According to PBE0-D3(BJ)//ωB97X-D3(BJ), the product complex for the gas-phase silylation reaction RhCl(PF3)2 + Si2H6 → Rh(SiH3)(PF3)2 + SiH3Cl (multiplicity = 1) (remark: not checked against measurements) has a H − H(separated reactants) at 298 K of -144.2 kJ/mol.

According to r²SCAN + Kubo-Greenwood on PBEsol geometries, randomly placed interstitial O atoms in RuAl (Pm-3m) (2.8 per 100 lattice sites, atoms at rest, averaged over directions) (remark: not checked against measurements) has a residual electrical resistivity of 13.7 μΩ cm and a residual electrical resistivity normalized by defect concentration of 4.8 μΩ cm per % of sites.

According to ωB97M-V//ωB97X-D3(BJ), the gas-phase dissociation Al(vinyl)⁻ → Al + C2H3⁻ (remark: not checked against measurements; more diffuse functions might bind the anion more; the ion is at best metastable) has a ΔE of dissociation at 0 K of 2.78 eV.

According to LAK on r²SCAN geometries, an O atom (bonded to 1 In, 1 Ga and 2 Zn at 1.87 to 2.26 Å) in amorphous phase of InGaZnO4 (270 K/ps quench) (non-defective cell, melt-quench realization 2) (remark: such values missed their lab check; a learned potential made the glass; the sign means little, as η is near 1) has a nuclear quadrupole coupling constant C_Q of ¹⁷O of -1.23 MHz.

At the CCSD(T)//ωB97X-D3(BJ) level, the gas-phase ion-pair formation e⁻ + Te(OMe) → Te⁻ + OCH3⁺ (rearranged) + e⁻ (remark: not checked against measurements) shows a thermodynamic threshold (T = 0 K) of 7.41 eV.

At the r²SCAN level, an interstitial O2 molecule in amorphous In-Zn oxide (In:Zn = 1:2) (charge -2, as a peroxide ion, with O bonded to Zn at 2.04 Å, Zn at 2.05 Å, Zn at 2.39 Å, and O bonded to In at 2.17 Å, In at 2.34 Å) (remark: a learned potential made the glass; in a larger cell the conduction band may take its electrons) shows an internuclear separation of the bonded O–O pair of 1.483 Å, a highest harmonic LVM wavenumber of the defect in a rigid host of 878 cm^-1 and a mean q_Bader of that O of -0.71 e.

At the r²SCAN level, V_O near the a-Hf0.5Zr0.5O2/a-SiO2 interface (distance to interface 1 = 5.6 Å, in a-Hf0.5Zr0.5O2, Zr coordination number 3) (remark: one site in one model; the glass itself may hold the carrier; the same calculation in HSE06 missed its lab check) shows a Fermi level above the amorphous Hf0.5Zr0.5O2 VBM at which charge states +1 and 0 have equal formation energy of 3.62 eV.

At the ωB97M-V//ωB97X-D3(BJ) level, the gas-phase dissociation GaMe(NCO)⁺ → GaMe⁺ + NCO (remark: not checked against measurements) shows a ΔE of dissociation at 0 K of 3.73 eV.

At the scalar-relativistic CCSD(T) level, the iron–thallium neutral-atom pair in isolation (lowest electronic state found, head-on collision, vs. center-of-mass energy) (remark: not checked against measurements; lacks spin-orbit coupling, which matters here; less sure, as one determinant describes the pair poorly) shows a distance of closest approach at 3 eV of 1.936 Å, a distance of closest approach at 10 eV of 1.694 Å and a distance of closest approach at 30 eV of 1.440 Å.

At the optB88-vdW//rev-vdW-DF2 level, N2 on Si-terminated Mo5Si3(110) (remark: the same calculation in rev-vdW-DF2 missed its lab check) shows an adsorption energy ΔE_ads (exothermic negative) of -0.50 eV and a formation energy relative to NH3(g) and H2(g) of 1.05 eV.

According to r²SCAN, LuNiGa4 (Cmcm) (r2SCAN-optimized geometry with lattice parameters a < c < b) has a G/A (ballistic) across (001) of 0.501 ×10¹⁵ S/m², a G/A (ballistic) across (100) of 0.569 ×10¹⁵ S/m², a G/A (ballistic) across (010) of 0.355 ×10¹⁵ S/m², a G/A (ballistic) across (110) of 0.557 ×10¹⁵ S/m², a G/A (ballistic) across (101) of 0.549 ×10¹⁵ S/m² and a G/A (ballistic) across (011) of 0.476 ×10¹⁵ S/m².

According to r²SCAN, an In atom (bonded to 6 O; 3.53 Å from the defect) at an O vacancy (charge +2; the missing O was bonded to 3 In and 1 Zn; nearest metals In at 2.4 Å, In at 2.5 Å, In at 2.6 Å, Zn at 2.8 Å and In at 3.5 Å) in amorphous oxide with a metal composition of In:Ga:Zn = 3:1:2 (remark: not checked against measurements; a learned potential made the glass; without the cell's charged background, about 0.2 eV higher per unit of positive charge; with the core hole its sign may differ) has an initial-state In 1s core-level binding energy shift relative to the In average in the defect-free film of -0.34 eV and an initial-state In 1s core-level shift (CLS) from the same atom's binding energy in the pristine structure of 0.02 eV.